Simulation summary

SnSiO3 (R-3) | AMSET without the carriers' screening of phonons (r2SCAN's bands fitted to HSE06's, with spin-orbit coupling) | AMSET carrier mobility at an n-type doping level of 10¹⁹ cm⁻³ and T = 900 K 3 cm² V⁻¹ s⁻¹